According to r2SCAN+rVV10, tricarbonyl(trimethylenemethane)ruthenium adsorbed on a full inhibitor layer of acetic acid (bound by AcOH → C2H3O2* + ½ H2; 7.4 per nm²), less one molecule per cell, on pristine W(110) (cell footprint 1.48 nm²) has a minimum O(molecule)–H(inhibitor) distance of 2.67 Å, a Δz of the precursor's Ru from the undisturbed layer's top heavy atom, positive above it of 4.1 Å and a Bader charge of the adsorbate of -0.01 e.

At the LDA + Kubo-Greenwood on PBEsol geometries level, antisite disorder in YAl in Cmcm (long-range order parameter 0.00, where 1 is ordered and 0 random, atoms at rest, averaged over directions) (remark: not checked against measurements; even the perfect host changes shape in PBEsol, so it may not keep this structure; the lattice partly rebuilt itself on relaxing; a cell changed shape, which a film might not allow) shows a residual (zero-temperature) resistivity of 192 uOhm cm.

At the HSE06-D3(BJ)//r2SCAN+rVV10 level, the reaction SiH4(g) → SiH3* + H* (dissociative adsorption; SiH3 goes to the Ga adatom and H to the Ga rest atom) at an adatom and the nearest rest atom (bare Ga and bare Ga) on clean GaN(0001)-(2×2) with Ga adatoms (cell cross-section 1.05 nm² parallel to the surface) (remark: not checked against measurements; other bonds change too; the product isn't quite the equation's) shows a ΔE_rxn from the separated reactants to the product of -1.55 eV.

According to PBEsol ΔSCF on r2SCAN+rVV10 geometries, a Cl atom (bonded to 3 La of the surface) of the adsorbed product of the step HfCl4 → HfCl3* + Cl* on clean hexagonal La2O3(0001) (surface coverage 0.83 nm⁻²) (remark: not checked against measurements; the product may have lower forms; a little less sure, as it converged slowly) has a Cl 2p3/2 core-level shift (CLS) from the line of Cl bound to Hf in gas-phase HfCl4 of -3.63 eV.

At the r2SCAN meta-GGA level, an O atom (bonded to 2 In and 2 Ga; 3.15 Å from the defect) at interstitial H (charge -1; as a hydroxyl; nearest metals Ga at 2.3 Å, Ga at 2.5 Å, In at 2.7 Å, Ga at 2.9 Å and In at 3.1 Å) in non-crystalline In-Ga oxide of metal composition In:Ga = 1:2 (remark: not checked against measurements; a learned potential made the glass; metals trap two of the electrons, and in HSE06 such forms are almost never as stable as charge +1; without the cell's charged background, about 0.2 eV higher per unit of positive charge; with the core hole its sign may differ) shows an O 1s binding energy shift in the initial-state approximation, relative to the O mean in the pristine film of 0.06 eV and a change in the atom's initial-state O 1s binding energy on introducing the defect of -0.06 eV.

At the DFT (PBEsol) level, vacancy-mediated Mo diffusion on the Al sublattice in fcc Al (path: the lowest for long-range travel) (remark: this method missed its lab check) shows an Em(ΔV/V0 = -1.5%, hydrostatic strain) of 2.372 eV, an Em(ΔV/V0 = +1.5%, hydrostatic strain) of 2.329 eV, a migration energy at -2% biaxial strain in the (111) plane for the most favorable orientation of 2.315 eV, a migration energy at +2% biaxial strain in the (111) plane for the most favorable orientation of 2.259 eV, an activation energy for migration in the most favorable orientation, uniaxially stressed along [100] to -1% strain of 2.328 eV and an activation energy for migration in the most favorable orientation, uniaxially stressed along [100] to +1% strain of 2.275 eV.

At the r2SCAN+rVV10 level, the reaction O-H* + SiMe2Cl2 → O-SiMe2Cl* + HCl (SiMe2Cl2 = dichlorodimethylsilane) on methyl-terminated amorphous SiO2 with residual OH (2.8 Si-CH3 and 1.4 OH per nm²), a model of SiOCH (cell footprint 1.45 nm²) (remark: this method missed its lab check on barriers; one patch of a glass that a learned potential made; the slab may have a lower form) shows an energy barrier with respect to the adsorbed state of 1.12 eV and a saddle-point energy relative to the isolated reactants of 0.52 eV.

At the ωB97X-D3(BJ) level, the protolytic elimination of HCl from CoCl2 + HI to form CoClI in the gas phase shows a ΔS of reaction at 1 bar and 298 K of 3.7 J/(mol K) and a ΔZPE of reaction of 2.4 kJ mol⁻¹.

According to HSE06 hybrid DFT, a Fe-for-Al substitution (FeAl) in α-Al2O3 in R-3c (net magnetization 2 μB (q = +1), 3 μB (q = 0), metastable geometry for q = 0) (remark: a lower electronic state was found; such energies were too low in their lab check) has a vertical emission energy for radiative capture of an electron by the defect in charge state +1 of 4.65 eV, a vertical photoionisation energy for electron release from charge state 0 of 7.30 eV, a vertical emission energy for radiative capture of a hole by the defect in charge state 0 of 0.81 eV and a vertical optical ionization energy, hole to the valence band, initial charge state +1 of 3.46 eV.

At the CCSD(T)//PBE0-D3(BJ) level, the gas-phase reaction SnMe4 + NH3 → SnMe3(NH2) + CH4 (remark: not checked against measurements) shows a reaction enthalpy ΔHr at T = 298 K of -21.3 kJ mol⁻¹.

At the LAK on r2SCAN geometries level, InGaZnO4 (R3m) with Ge on 6.25% of the Zn sites (7.7×10²⁰ cm⁻³) (crystal with Ga and Zn in separate layers, periodic array of neutral dopants, at the undoped r2SCAN lattice, no spin-orbit coupling) (remark: not checked against measurements) shows a Fermi velocity relative to that of the undoped band, corrected for supercell zone folding of 1, an unfolded spectral weight at the Fermi wave vector kF of 96 %, a Ge contribution to the band at the Fermi level of 1.1 % and a wavefunction weight of the undoped band on the replaced atom at kF of 0.5 %.

According to r2SCAN+rVV10, a rearranged configuration of the OH-covered amorphous InGaZnO4 surface after exchange of 5.2 OH groups per nm² for Cl (simulation cell with a 1.16 nm² cross-section parallel to the surface) (remark: a rebuilt layer, which a real surface needn't reach; from a provisional projection; one patch of a glass that a learned potential made) has an initial-state average ICOHP of the back bonds to O left unbroken, for surface Zn that gains 1 added Cl neighbors of -1.60 eV and a ⟨ICOHP⟩ of intact Zn–O backbonds, after modification, surface Zn with 1 added Cl of -1.76 eV.

According to r2SCAN meta-GGA, diffusion of interstitial Ru in 3C-SiC in F-43m (path: the lowest for long-range travel, charge +2) (remark: a rival form or path lies close; not checked against measurements) has a lowest principal value of the migration dipole tensor, P_saddle − ⟨P_ground⟩ with the ground state averaged over its orientations (positive when it dilates the lattice) of -3.7 eV, an intermediate principal component of the activation elastic dipole, saddle point minus orientation-averaged ground state (positive if it expands the crystal) of 3.7 eV and a largest principal value of the saddle-point elastic dipole tensor relative to the orientationally averaged ground-state dipole tensor (positive for lattice expansion) of 12.2 eV.

At the PBE0-D3(BJ)/SMD//B3LYP-D4 with no outer waters level, [GeF5(H2O)]⁻ + F⁻ = [GeF6]²⁻ + H2O (aqueous) (remark: the same calculation in ωB97M-V/SMD missed its lab check; the method's mean absolute error on like measurements is 8.8 log units) shows a base-10 logarithm of the binding constant K at 25 °C of 16.6.

At the r2SCAN+rVV10 level, a shorted capacitor of wurtzite AlN (0001) between Pt(110) electrodes (8 cation planes thick, fcc Pt strained to fit the film, abrupt single-domain model, at the interface that the polarization points away from) (remark: not checked against measurements; an electrode reconstructed) shows a vertical distance between the outermost film cations and the electrode's surface plane of 2.45 Å, an intralayer buckling of the electrode's 1st layer of 0.29 Å, a σ_Bader (electrode half next to the interface) of 1.44 e/nm², an average net charge on the film's outermost nitrogen atoms from Bader analysis of -1.97 e and a Δz_max of the film's N beyond its outermost cations of 0.54 Å.

According to transition-state theory on r2SCAN+rVV10, the reaction O-H* + MoCl5 → O-MoCl4* + HCl at a full inhibitor layer of acetylacetone (enol) (bound by Hacac + OH* → C5H7O2* + H2O; 3.0 per nm²) on hydroxylated monoclinic ZrO2(-111) with 4.5 bridging OH nm⁻² (A = 1.33 nm², P = 10 Pa) (remark: not checked against measurements; an unconfirmed saddle; the adsorbed precursor is ionized, so this holds only at about one per cell; with estimated vibrations) has an Ea(from adsorbed state, 400 °C) in the Arrhenius rate law of 1.86 eV, a log10 of the pre-exponential factor for the reaction from the adsorbed state in s⁻¹ at 400 °C of 12.4 and a common logarithm of the forward reaction rate coefficient (per second, from the adsorbed state) at 400 °C of -1.6.

At the ωB97X-D3(BJ) level, the gas-phase ligand exchange Mo(CH2CHCH2)Cp(CO)2 + AlH3 → MoHCp(CO)2 + AlH2(CH2CHCH2) shows a d(Mo-C) for the reacting bond of reactant 1 of 2.20 Å, a Mayer bond index for the Mo-C bond that reacts in the first reactant of 1.98, a Hirshfeld partial charge on the Mo atom of the first reactant of 0.38 e, a separation between the Al and H atoms of the second reactant's reacting bond of 1.59 Å, a MBO of the reacting Al–H bond in reactant 2 of 0.95 and a Hirshfeld atomic charge q(Al) in the second reactant of 0.49 e.

According to B2GP-PLYP-D3(BJ)//ωB97X-D3(BJ), the gas-phase dissociative ionization e⁻ + Nb(O)Me2 → Nb(O)Me + CH3⁺ + 2 e⁻ (remark: not checked against measurements) has a 0 K thermochemical threshold energy of 12.74 eV.

At the RPBE//rev-vdW-DF2 level, the reaction MoCp(CO)2* → Mo(CO)2* + (Cp)* on Mo(321) (remark: the saddle has no imaginary mode on a rigid slab; the barrier may be too low, as DFT didn't follow the whole path; the saddle is mainly another motion than the bond's breaking) shows a barrier height from the adsorbed reactant to the transition state of 0.31 eV.

According to r2SCAN+rVV10, a single gold atom on the (111) face of iridium has a nearest Ir neighbor distance at the minimum-energy binding site of 2.68 Å, an adatom height at the lowest-energy site, relative to the outermost atom of the clean surface of 2.16 Å, a Bader charge q in the most favorable site of -0.07 e, an adatom local spin magnetic moment, magnitude, by Hirshfeld analysis at the energetically most favourable site of 0.00 Bohr magnetons and an energy in the hcp hollow less that in the fcc hollow of 0.081 eV.

At the optB88-vdW//rev-vdW-DF2 level, decomposition of adsorbed C2H2 to 2 CH* on tetragonal WSi2(112) terminated by Si (remark: the same calculation in rev-vdW-DF2 missed its lab check; the surface itself rearranges) shows a barrier height from the adsorbed reactant to the transition state of 0.95 eV and a transition-state energy relative to the gas-phase reactant of -1.22 eV.

At the ωB97M-V/SMD//B3LYP-D4 level, the first transition state in the aqueous cleavage of the Si-C bond of Si(OH)3-C(SiH3)3 (a cluster model of SiC or SiCO) by acid hydrolysis with H3O⁺ (3 further explicit waters, etchant at 1 mol/L, associative path; at this point: Si-O forms) shows a Si-C Wiberg bond order (bond to the leaving group) of 0.73, an IAO atomic charge at the Si centre of 1.80 e, a leaving-carbon IAO charge of -1.44 e and a Si-O Wiberg bond order (forming bond) of 0.20.

According to r2SCAN+rVV10, the reaction Si-C + NH3 → Si-NH2 + H-C of one molecule with one Si-C bond in organosilicate glass (SiCOH) with CH2 as a quarter of its bridges (modelled as Si32C16O48H32) (at one 1.88 Å bond picked for a low transition state, with the attacked Si bonded to 1 O and 3 C, and the leaving C to 2 H and 2 Si at angles of 103°, 112° and 120° to the bond, with the molecule beside it, before it reacts) (remark: the glass is a bond-switching model) has a leaving-group distance d(Si–C_lg) at the attacked Si of 2.00 Å, a Si(attacked)–N(molecule) distance of 1.98 Å, a d(N_molecule–H_transferred) of 1.02 Å and a r(leaving C···transferred H) of 2.47 Å.

At the HISS level, interstitial hydrogen close to the interface between pseudomorphic Al0.25Ga0.75N and GaN(0001) (0.1 Å into the Al0.25Ga0.75N from interface 2, the N face, (000-1), of GaN against Al0.25Ga0.75N, bonded to 1 Ga + 1 N at charge +1, bonded to 1 Al + 2 Ga at charge -1, Fermi level at the VBM of GaN, against H2 molecules) (remark: one site in one model; not checked against measurements) shows a ΔEf, charge state +1 of -1.10 eV, a ΔEf, charge state 0 of 3.10 eV and a ΔEf, charge state -1 of 5.36 eV.

At the RPBE level, off-center H on the Co site in cubic Co1 Si2 in Fm-3m (remark: not checked against measurements) shows a relative formation energy of H (most stable site = 0) under extreme Co-rich conditions, at which a native defect forms at no energy cost of 1.04 eV, a relative formation energy of H (most stable site = 0) under extreme Si-rich conditions, at which a native defect forms at no energy cost of 0.13 eV and an E_f − E_f,min for H sites at mid-range chemical potentials of 0.59 eV.

According to TASK, TiSi2-type TiGe2 (lattice parameters ordered a < b < c) (remark: not checked against measurements) has a G/A (ballistic) across (111) of 0.536 ×10¹⁵ S/m² and a ⟨G/A⟩ in the ballistic limit, averaged over all plane normals of 0.524 ×10¹⁵ S/m².

According to RPBE//rev-vdW-DF2, the reaction Al(CH3CH(CH2)CH3)(Cp)* → Al(Cp)* + CH3CH(CH2)CH3* on Al-terminated γ-TiAl(110) (remark: no saddle, as the path falls straight to the products; the top lies below the separated reactants or products) has an energy of the highest point on the proposed path relative to the adsorbed reactant of -0.07 eV.

At the rev-vdW-DF2//r2SCAN+rVV10 level, the etch step *AlF2 + *F → AlF3(g) (the Al is an adatom, and takes F from the terrace) on F-covered RuAl(110) (1.0 F/nm² on the terrace) (simulation cell with a 1.00 nm² cross-section parallel to the surface) (remark: not checked against measurements; its electronic state is in doubt; r2SCAN+rVV10's magnetism here may be an artefact) shows an activation barrier of 0.19 eV, a reverse reaction barrier with the products still adsorbed of 0.65 eV and a highest overall barrier between any state and a later state, with the desorption step counted of 1.63 eV.

According to optB88-vdW//rev-vdW-DF2, surface decomposition of CH3CH2CH2* to CH3CH2CH* + H* on the Si termination of NiSi2(111) (remark: the same calculation in rev-vdW-DF2 missed its lab check) has a barrier height from the adsorbed reactant to the transition state of 1.82 eV.

At the harmonic transition-state theory on optB88-vdW//rev-vdW-DF2 level, the reaction SiC* → C* + Si* on Si-terminated NbSi2(10-12) (remark: the same calculation in rev-vdW-DF2 missed its lab check on barriers) shows a log10 of the forward rate coefficient in s⁻¹ at 200 °C of -1.4, a log10 of the forward rate coefficient in s⁻¹ at 300 °C of 1.1, a log10 of the forward rate coefficient in s⁻¹ at 400 °C of 2.9 and a log10 of the reverse rate constant in s⁻¹ at 300 °C, per site at unit coverages of 8.1.

According to PBEsol ΔSCF on HSE06 geometries, a Si atom (bonded to 1 N at 1.89 Å and 2 C at 2.05 to 2.08 Å; 0.0 Å from the defect's centre; 0.4 Å into the 4H-SiC from the interface) at a Si dangling bond (backed by two C and one N) (charge -1; 0.4 Å into the 4H-SiC from the interface) in a stack of SiO2/4H-SiC(11-20) structure after nitridation (remark: atoms' shifts narrowly missed their lab check; one small model of the interface; the frozen core made Si's shifts 12% too large in test molecules) has a defect-induced shift in the Si 2p binding energy of the same atom of -1.83 eV, a Si 2p binding-energy shift excluding final-state screening, vs. the same atom with no defect of -1.59 eV and a final-state contribution to the Si 2p core-level shift relative to the same atom without the defect of -0.24 eV.

At the r2SCAN meta-GGA level, an O atom (bonded to 1 In and 2 Ga; 2.75 Å from the defect) at an O vacancy (charge 0; the missing O was bonded to 3 In; nearest metals In at 1.8 Å, In at 2.0 Å, In at 2.0 Å, Ga at 3.2 Å and In at 3.6 Å) in non-crystalline In-Ga oxide of metal composition In:Ga = 1:1 (remark: not checked against measurements; a learned potential made the glass; with the core hole its sign may differ) shows an O 1s binding energy shift in the initial-state approximation, relative to the O mean in the pristine film of 0.51 eV and a change in the atom's initial-state O 1s binding energy on introducing the defect of 0.13 eV.